Computed values

formula	space group	case	method	volume [Å³/atom]
B₂AsSb	R3m	under uniaxial strain of +1.5% in the [0001] direction	PBEsol	16
SnCuAuPd₂	P3m1	-	PET-MAD-S 1.6 (machine-learned potential)	18